First-principles data

Within DFT (r2SCAN), H_i in amorphous InGaZnO$_4$ (charge +1 (hydroxyl), O–Ga bond length 1.88 Å, O–Zn 2.09 and 2.25 Å, H to next O 2.32 Å) (remark: a learned potential made the glass; this method's wavenumbers just missed their lab check) is found to have a harmonic O-H stretch wavenumber of 3604 cm-1, a O-H bond length of 0.974 Å and a Bader charge of H of 0.60 e.